Simulation summary

Experimentally, Cs3Bi2Br9 (P-3m1) has a band gap of 2.5 eV. G₀W₀@HSE06 predicts that cesium bismuth bromide perovskite (after r2SCAN+rVV10 structural relaxation) has a computed min. direct gap of 4.27 eV.
revPBE predicts that KFeO2 (potassium ferrite) (#61) has a computed min. direct gap of 1.82 eV.
As measured, Na2Ti3O7 (P21/m) has an optical gap of 3.7 eV (pristine, undoped, UV-vis diffuse reflectance). r²SCAN0 predicts that Na2Ti3O7 (sodium trititanate) (#11) has a computed min. direct gap of 6.04 eV.
BEEF-vdW gives triclinic copper tungstate a computed min. direct gap of 0.85 eV.